According to PET-OMat-S (machine-learned potential), Hf2TiNbN4 (Pmmm) (+1% biaxial strain in the (100) plane) has an average volume per atom of 11 Å³ per atom.